{"formula": "NaTlCd2Br6", "sg": "C2/c", "xc": "r2SCAN+rVV10", "average volume per atom [Å^3/atom]": 34}
{"formula": "ZrAg₄", "sg": "I4/m", "xc": "r²SCAN", "average volume per atom [Å^3/atom]": 18}
{"formula": "Ga₂AsS₄", "sg": "P4/nnc", "xc": "r²SCAN", "average volume per atom [Å^3/atom]": 23}
{"formula": "NaHgAlCl₆", "sg": "C2", "xc": "r2SCAN+rVV10", "average volume per atom [Å^3/atom]": 29}